Simulation summary

formula, system, theory, remark, result
germanium (100) surface in the 2×1 reconstruction with one hydrogen atom at each end of every dimer, "etch step (*Ge)Ge(OH)3 + HF(g) → *GeH + GeF(OH)3(g) (HF breaking the last Ge-Ge back bond; once the site has reacted with 2 H2O), A_cell = 1.28 nm²", transition-state theory on HSE06-D3(BJ)//r2SCAN+rVV10, r2SCAN+rVV10 missed its lab check on barriers, "log10 of the rate of crossing the barrier in s⁻¹ (from the gas at 1 Torr, per free site, 25 °C) -22.3; log10 of the rate of crossing the barrier in s⁻¹ (from the gas at 1 Torr, per free site, 250 °C) -11.6; log10 of the rate of crossing the barrier in s⁻¹ (from the gas at 1 Torr, per free site, 600 °C) -5.8; log10 of the rate constant of crossing the barrier in s⁻¹ (from the adsorbed state, 25 °C) -20.0; log10 of the rate constant of crossing the barrier in s⁻¹ (from the adsorbed state, 250 °C) -5.9; log10 of the rate constant of crossing the barrier in s⁻¹ (from the adsorbed state, 600 °C) 1.7"
α-cristobalite SiO2(101) with 4.9 single silanols per nm², "etch step (*O)3SiF + HF(g) → (*O)2SiF2 + *OH (HF breaking the Si-O back bond; biaxially strained by -4%), 1.50 nm² cell", transition-state theory on rev-vdW-DF2//r2SCAN+rVV10, r2SCAN+rVV10 missed its lab check on barriers, "log10 of the rate of crossing the barrier in s⁻¹ (from the gas at 1 Torr, per free site, 250 °C) -6.4; log10 of the rate of crossing the barrier in s⁻¹ (from the gas at 1 Torr, per free site, 600 °C) -2.8; log10 of the rate constant of crossing the barrier in s⁻¹ (from the adsorbed state, 25 °C) -13.2; log10 of the rate constant of crossing the barrier in s⁻¹ (from the adsorbed state, 250 °C) -2.3; log10 of the rate constant of crossing the barrier in s⁻¹ (from the adsorbed state, 600 °C) 3.6"
β-Si₃N₄(0001) with NH₂ at 6.0 × 10¹⁴ cm⁻² and NH at 6.0 × 10¹⁴ cm⁻², "reaction Si-N-H* + WF6 → Si-N-WF5* + HF (next cycle's ligand exchange; following N-H* + SiCl4 → N-SiCl3* + HCl and then N-SiCl3* + NH3 → N-SiCl2(NH2)* + HCl and then N-SiCl2(NH2)* + NH3 → N-SiCl(NH2)2* + HCl and then N-SiCl(NH2)2* + NH3 → N-Si(NH2)3* + HCl; the grafted Si is bonded to one NH of the surface), A_cell = 1.50 nm²", transition-state theory on RPBE//r2SCAN+rVV10, r2SCAN+rVV10 missed its lab check on barriers, "log10 of the rate of crossing the barrier in s⁻¹ (from the gas at 1 Torr, per free site, 100 °C) -17.3; log10 of the rate of crossing the barrier in s⁻¹ (from the gas at 1 Torr, per free site, 200 °C) -13.8; log10 of the rate of crossing the barrier in s⁻¹ (from the gas at 1 Torr, per free site, 300 °C) -11.4; log10 of the rate of crossing the barrier in s⁻¹ (from the gas at 1 Torr, per free site, 400 °C) -9.8"
silicon (001)-2x1 passivated with chlorine except at the sites involved, "reaction P(SiH3)3(g) → P(SiH3)2* + SiH3* (dissociative adsorption) at the two atoms of one dimer (bare Si and bare Si), A_cell = 2.36 nm²", transition-state theory on RPBE//r2SCAN+rVV10, r2SCAN+rVV10 missed its lab check on barriers, "log10 of the rate of crossing the barrier in s⁻¹ (from the gas at 1 Torr, per free site, 600 °C) -4.2; log10 of the rate of crossing the barrier in s⁻¹ (from the gas at 1 Torr, per free site, 800 °C) -3.6; log10 of the rate of crossing the barrier in s⁻¹ (from the gas at 1 Torr, per free site, 1000 °C) -3.2"